compound; space group; system; theory; result
tetragonal IrO₂; #136; migration of the fluorine interstitial, at the highest saddle for diffusion along [001], F next to 4 Ir and 5 O; r2SCAN; "energy ħω of the lower of the two F modes transverse to the diffusion path (frozen lattice) 40 meV; higher vibrational energy ħω of F perpendicular to the migration path (host atoms fixed) 58 meV"
orthorhombic Ni₂Si; #62; migration of the fluorine interstitial, at the highest saddle for diffusion along [010], F next to 1 Si and 2 Ni; r2SCAN; "energy ħω of the lower of the two F modes transverse to the diffusion path (frozen lattice) 37 meV; higher vibrational energy ħω of F perpendicular to the migration path (host atoms fixed) 67 meV"
cubic RhAl; #221; V_Al–F complex, F next to 8 Rh and 6 Al; r2SCAN; "F vibrational energy ħω (lowest of three modes, frozen host lattice) 17 meV; F vibrational energy ħω (middle of three modes, frozen host lattice) 17 meV; highest vibrational mode energy ħω of F (host atoms fixed) 17 meV"
hexagonal TaN; #187; V_Ta–F complex, F next to 2 Ta and 4 N; r2SCAN; "F vibrational energy ħω (lowest of three modes, frozen host lattice) 47 meV; F vibrational energy ħω (middle of three modes, frozen host lattice) 59 meV; highest vibrational mode energy ħω of F (host atoms fixed) 81 meV"